unpassivated Si(100) with a p(2×2) asymmetric-dimer structure compared to a-HfO2 with 6.7 OH sites per square nanometer, initial uptake of PH3 with no inhibitor, P_prec = 10 Pa; transition-state theory on r2SCAN+rVV10 (no better than guessing on published processes) (remark: this method missed its lab check on sticking probabilities; first steps on ideal surfaces, not a film's selectivity; one patch of a glass that a learned potential made; the limits are for a further step that takes 1 s or no time; this approach missed its lab check on selectivity; uptake on HfO2 may be too low; uptake on bare Si may be too low); lower-limit uptake-rate ratio of bare silicon to HfO2 at 400 °C (log10 scale) 5.3; lower-limit uptake-rate ratio of bare silicon to HfO2 at 500 °C (log10 scale) 3.4; lower-limit uptake-rate ratio of bare silicon to HfO2 at 600 °C (log10 scale) 1.6; log₁₀ of the bare Si to HfO2 uptake-rate ratio at 400 °C (upper limit) 17.0; log₁₀ of the bare Si to HfO2 uptake-rate ratio at 500 °C (upper limit) 15.7; log₁₀ of the bare Si to HfO2 uptake-rate ratio at 600 °C (upper limit) 14.2